Within PBEsol+DMFT, ScMnNi2 (#123) is found to have a largest lasting moment of a d shell in the paramagnet of 3.484 μB and a largest instantaneous moment of a d shell of 3.640 μB.

MnAl (#63) was studied in PBEsol+DMFT, where its largest lasting moment of a d shell in the paramagnet equals 2.786 μB and its largest instantaneous moment of a d shell equals 3.138 μB.